First-principles data

PBEsol ΔSCF on r2SCAN+rVV10 geometries run on SiO2(101) (α-cristobalite, single SiOH: 4.9 nm⁻²), C atom (in C16H36MgN4; bonded to 2 N and C; one of 2 alike) of reacted bis(N,N'-diisopropylacetamidinato)magnesium (turned into C16H36MgN4 (with H2 from the slab, on O)), coverage 0.61 per nm² (remark: its lab check passed, but had no case like this; other products may be lower) finished: C 1s core-electron binding energy (CEBE) from the adsorbate-free substrate's vacuum level on a scale anchored to one measured line = 292.97 eV